{"formula": "WMoTe3S", "sg": "P3m1", "xc": "rVV10", "energy of mixing ΔE_mix (reference states: WMoTe4 and WMoS4, both in space group P-6m2) [meV atom⁻¹]": 37.20}
{"formula": "trigonal WMoTe2S2", "sg": "#156", "xc": "rVV10", "energy of mixing ΔE_mix (reference states: WMoTe4 and WMoS4, both in space group P-6m2) [meV atom⁻¹]": 54.72}